DFT results

Se vacancy with added F close to the interface between amorphous Al2O3 and the underlying monolayer WSe2, within 1L WSe2, 1.6 Å away from interface no. 1 by HISS (remark: one site in one model; includes a wider rearrangement of the stack; not checked against measurements) -> passivation energy with atoms taken from or released to F2 molecules, E_F at mid-gap of 1L WSe2 (negative exothermic) -4.52 eV, passivation reaction energy (negative if exothermic) from HF, releasing 1/2 H2 (Fermi level at mid-gap of monolayer WSe2) -1.48 eV
an adlayer of AlCl on Al-terminated NiAl(100), 1.0 nm² cell by RPBE//rev-vdW-DF2 (remark: not checked against measurements) -> mean adsorption energy per adsorbate at 1.0 per nm² (negative values mean binding) -2.47 eV, mean adsorption energy per adsorbate at 3.0 per nm² (negative values mean binding) -2.17 eV, mean adsorption energy per adsorbate at 4.0 per nm² (negative values mean binding) -2.12 eV, mean adsorption energy per adsorbate at 5.0 per nm² (negative values mean binding) -2.02 eV, mean adsorption energy per adsorbate at 6.0 per nm² (negative values mean binding) -1.94 eV, mean adsorption energy per adsorbate at 7.0 per nm² (negative values mean binding) -1.86 eV
Cr at the Σ5 (001) twist grain boundary in fcc Rh, one solute atom per 0.72 nm² by r²SCAN (remark: not checked against measurements) -> surface binding energy of the solute relative to a substitutional site in bulk Rh, negative for binding, at the most stable site on either fracture surface -0.22 eV
hydroxyl-terminated α-Al2O3(0001) at a bridging OH coverage of 15.3 nm⁻², Al atom (in CH3AlClO3; bonded to O and Cl, and to 3 O of the surface) of the adsorbed product of the step O-AlMeCl* + O3 → O-AlCl(OOOMe)* (earlier: AlMe2Cl monomer binds at O-H and loses Me as CH4), surface coverage 0.73 nm⁻² by PBEsol ΔSCF on r²SCAN+rVV10 geometries (remark: its lab check passed, but had no case like this; its calibration, in a metal, may not carry over; the product may have lower forms) -> Al 2p3/2 BE (vs. E_vac of the adsorbate-free surface, one-point calibration to experiment) 78.20 eV